We ran HSE06 + SOC on a Hg0.6875Zn0.1875Cd0.125S0.0625Te0.9375/Hg0.375Cd0.625S0.3125Te0.6875 heterostructure, pseudomorphic on CdTe(110) and found that its conduction-band offset (second layer minus the first layer) is 0.0507 eV, its valence-band offset (first layer minus the second layer) is 0.231 eV, its computed bandgap of the first layer is 0.0647 eV and its computed bandgap of the second layer is 0.347 eV.

We ran a dielectric-dependent hybrid + SOC on K0.5Na0.5Ta0.5Sb0.5O3/PbTiO3 on KNb0.5Sb0.5O3(001) (remark: this method failed a lab check: barrier for electrons) and found that its conduction-band offset (second layer minus the first layer) is -1.23 eV.